Calculated properties

wurtzite GaN (P63mc), iron–hydrogen complex (Fe_Ga–H_i), charge +1, spin 5/2, about C3v symmetry, nucleus: Ga with 4 N at 1.93 to 2.08 Å, 4.29 Å from the atom with the most spin | r²SCAN on HSE06 geometries (remark: the isotropic part lacks core polarization; in a test radical the isotropic part was over 25% off the all-electron value) | ⁶⁹Ga isotropic hyperfine coupling 15.3 MHz | Ga-69 dipolar hyperfine constant A_dip (A∥ = A_iso + 2A_dip) 2.41 MHz